First-principles data

At the LDA level, SiGe9 in I-4m2 (-0.8% uniaxial strain along [110]) shows a softest optical mode frequency at q = 0 (negative if unstable) of 64.87 cm-1.